Calculated properties

In3Zr (Fmmm, no. 69) by HSE06 hybrid DFT => volume 22.3 Å³ per atom
Ir3Ru (I4/mmm, no. 139) by r2SCAN meta-GGA => volume 14.0 Å³ per atom
NbRb3O4 (Imm2, no. 44) by DFT (PBEsol) (remark: doubtful) => hole mass (harmonic mean over directions) 3.925 m_e
BeSrSbH (P3m1, no. 156), +3% [0001] uniaxial strain by SOGGA11 => volume 20.8 Å³ per atom
Sn4CuCo (P4/mmm, no. 123) by r2SCAN meta-GGA => resistivity times mean free path, ρλ (along c) 13.46 10⁻¹⁶ Ω m²
AlYN2 (P2/m, no. 10), keeping the ScAlN2 lattice by DFT (PBEsol) => mean distance to the nearest neighbour 2.071 Å, mean distance from the Y site to its 6 nearest neighbours 2.224 Å
CuPdS2 (Pmna, no. 53) by DFT-LDA => density of states within about 0.2 eV of the Fermi level 0.288 states/eV per atom
RuNb2 (P4/mmm, no. 123) by r2SCAN meta-GGA => density of states within about 0.4 eV of the Fermi level 0.889 states/eV per atom, highest zone-centre vibration of the computed cell 269.3 cm⁻¹